According to MN12-SX, SrMg2Bi2 (space group I4/mmm) (+2% biaxial strain in the (001) plane) has a calculated band-gap energy of 0.64 eV. At the HSE06 level, GaAl3N3Sb (space group P3m1, No. 156) shows a calculated band-gap energy of 0.00 eV. According to evGW0@r2SCAN, ordered Si0.5Ge0.5 (space group Imm2, No. 44) (under biaxial strain of -0.8% in the (001) plane) has a calculated band-gap energy of 0.49 eV. In experiments on Si0.5Ge0.5 (alloy, amorphous), the optical gap is 1.45 eV (film, hydrogenated a-Si,Ge:H, about 50 at.% Ge, glow discharge, Tauc plot). According to BLYP, CaO2 (space group Cmcm, No. 63) has a calculated band-gap energy of 2.09 eV.